H6NaNiY in F-43m, #216 / r2SCAN / intraband plasma frequency: 1.09 eV / square root of the mean-square Fermi velocity: 2.87 ×10⁵ m/s / resistivity–mean free path product (ρλ): 141 ×10⁻¹⁶ Ω m²
BaSn2Te3 in C2/c, #15 / r2SCAN+rVV10 / shear modulus of elasticity: 11.7 GPa / tensile modulus: 31.1 GPa / Poisson's ratio: 0.33 / crystal density: 5.75 g/cc / incompressibility K: 29.4 GPa / universal elastic anisotropy index: 31